DFT results

1. SrPtAuSn2, film, in (100) orientation,, around 9 Å in thickness, indices relative to the ordered structure's axes, outermost Sn exchanged for Ge: mBEEF work function 4.1 eV
2. B2 LaTl, v(La)^{0} defect, supercell of 32 atoms: DFT (r2SCAN) mean outward shift of the defect site's first shell of neighbours -0.014 Å, largest shift of a host atom 0.184 Å
3. TaNb3Ni4 [I4mm]: MACE-MPA-0 (machine-learned potential) transverse speed of sound in a polycrystal 2.292 km/s, elastic Debye temperature 314.2 K
4. Cd3Hg9S10Se2 [Pm]: Stillinger-Weber (force field) bulk modulus 64 GPa
5. Pt4Cu(1 1 0) [I4/m, tetragonal], 8.6 Å thick: DFT (LDA) (remark: doubtful: it includes the strain energy of another functional's geometry) surface energy 2.9 J/m²
6. TiAsSe4 [P2/m, monoclinic]: r²SCAN+D3(BJ) volume 23 Å³ per atom
7. Sr5Si4 [C2/m, monoclinic]: DFT (r2SCAN) shortest distance between two atoms 2.471 Å
8. FePtPdNi [R3m, rhombohedral]: EAM (force field) lowest optical phonon at the zone centre (negative if imaginary) 57.26 cm⁻¹
9. YAP (YAlO3), Se(Al) defect, 1 of 8 replaced: DFT (PBEsol) (remark: doubtful) calculated widest gap near the Fermi level 2.070 eV
10. Sb4SSe3Te2 [Cm, monoclinic], v(Te)^{0} defect (3-fold site), supercell of 30 atoms: HSE06+D3 (remark: doubtful: the cells may differ in a second way, such as a distortion that only some of them made, so their differences needn't come from the stated change) calculated widest gap near the Fermi level 0.652 eV, calculated gap between filled and empty levels 0.652 eV
11. Sr6TaO8 [Fm-3m, cubic], Ca(Sr) defect, 1 of 12 replaced: DFT (PBEsol) substitution energy -0.2 eV
12. B3 ZnO, Ru(Zn) defect, 1 of 16 replaced: AK13 largest spin moment on one atom 3.081 μB
13. Hf3ZrN4 [P-6m2, hexagonal], v(Zr)^{0} defect, supercell of 32 atoms: AM05 density of states within about 0.4 eV of the Fermi level 0.248 states/eV per atom
14. ScVPd14 [P4/mmm, tetragonal], Va(Pd)^{0} defect (site 3 of 5), supercell of 32 atoms: DFT (r2SCAN) (remark: doubtful) net spin moment of the cell 2.496 μB
15. BaCaCdSb2 [Cmc21, orthorhombic], Sb(Cd)^{0} defect, 30-atom cell, chemical potentials of the pure elements: MACE-MPA-0 (machine-learned potential) formation energy 1.0 eV
16. Pb5SnS5Se [Pm, monoclinic], v(S)^{0} defect (site 3 of 5), supercell of 24 atoms: evGW0@r²SCAN calculated gap between filled and empty levels 0.199 eV
17. Sn2AsTe [P-3m1, trigonal], v(Sn)^{0} defect (next to 6 Te), supercell of 36 atoms: optB88-vdW density of states within about 0.4 eV of the Fermi level 0.457 states/eV per atom
18. Na2UO3 [C2/m], (010) surface, 5.1 Å film: hybrid DFT (HSE06) calculated band gap 0.8 eV
19. MnIn [P4/mmm, tetragonal]: AM05 volume 16 Å³ per atom
20. Pb2Cl5F [I4mm, tetragonal]: hybrid DFT (HSE06) formation energy -1.0 eV per atom
21. Co2PtNiCu4(11-20) [P3m1, trigonal], 3.8 Å thick: DFT (r2SCAN) calculated band gap 0.0 eV
22. Ti9ZnIn2 [P4/mmm, tetragonal], v(In)^{0} defect, 24-atom cell, chemical potentials of the pure elements: DFT (PBEsol) formation energy 3.6 eV
23. Ag3Hg2In3Te8 [P-4, tetragonal]: DFT (r2SCAN) formation energy -0.3 eV per atom
24. Y4Pd3Cu [Pmm2, orthorhombic], Sr(Y) defect (next to 7 Pd), 1 of 16 replaced: r²SCAN+SOC (remark: doubtful: it includes the strain energy of another functional's geometry) substitution energy 0.9 eV
25. CoRu3Ni2Ga6 [I4mm, tetragonal]: DFT (PBEsol) formation energy -0.4 eV per atom
26. TiHg2Cd [P4/mmm, tetragonal], Ti(Hg)^{0} defect, supercell of 32 atoms: DFT (r2SCAN) mean outward shift of the defect site's first shell of neighbours -0.064 Å, largest shift of a host atom 0.113 Å
27. AgAl6 [I4/mmm, tetragonal]: hybrid DFT (HSE06) calculated band gap 0.0 eV
28. LaSeCl(1 0 0) [Pnma, orthorhombic], 15.0 Å thick: TASK calculated smallest direct gap 2.370 eV
29. r-TiAl2, Pd(Ti) defect, 1 of 8 replaced: DFT (r2SCAN) lattice constant a 3.946 Å, lattice constant c 24.09 Å, mean distance from the doped site to its 12 nearest neighbours 2.813 Å, change in volume per atom -0.456 %
30. L12 Pu3Ga(1 1 1), 7.7 Å thick: DFT (r2SCAN) (remark: not the ground state) work function 3.1 eV
31. NbSn [Cmcm], (001) surface, 11.1 Å film: r²SCAN+D3(BJ) surface energy 2.3 J/m²
32. Sr2GaAl7 [P-4m2, tetragonal], Al(Ga)^{0} defect, 40-atom cell, chemical potentials of the pure elements: optB88-vdW (remark: doubtful: it includes the strain energy of another functional's geometry) formation energy 0.1 eV